| Compound | System | Functional | Remark | Base-10 logarithm of the forward reaction rate constant in s⁻¹ at 200 °C | Base-10 logarithm of the forward reaction rate constant in s⁻¹ at 300 °C | Base-10 logarithm of the forward reaction rate constant in s⁻¹ at 400 °C |
|---|---|---|---|---|---|---|
| CH3CH2OH(ads) → CH2CH2OH(ads) + H(ads) on Mo(110) at an O precoverage of 10.7 nm⁻² | 1.12 nm² surface supercell | harmonic transition-state theory on r²SCAN+rVV10//rev-vdW-DF2 | the same calculation in rev-vdW-DF2 missed its lab check on clean surfaces' barriers; the layer has a lower arrangement that the search missed; the layer rearranges into a higher form than its reference, and a lower one may exist | 2.2 | 3.9 | 5.1 |